First-principles data

[PBEsol on r2SCAN geometries] Ni2Al3 [No. 164], ruthenium diffusion by exchange with a vacancy, occupying the Al lattice site, associated with a missing Al atom (remark: not checked against measurements; the host rearranges differently round the pair and the lone vacancy; in the lowest pair an atom of Ni has filled the Al vacancy and left its own site empty): Eb(solute–vacancy), with Eb > 0 for attraction = 0.45 eV